| crystal | symmetry | method | result |
|---|---|---|---|
| MnGeF4 | C2/c, #15 | r²SCAN+U | linear pressure coefficient of E_g 104 meV/GPa; calculated slope of E_g versus the natural logarithm of volume -5.00 eV; calculated direct band gap deformation potential ∂E_g,dir/∂ln V -3.18 eV; d ln M/d ln V 0.01; bulk modulus 48.0 GPa |
| Bi3PbMg5Li3 | R3m, #160 | r²SCAN+rVV10 | m_h* (ab plane) 0.32 m0; hole effective mass along the c axis 12 m0 |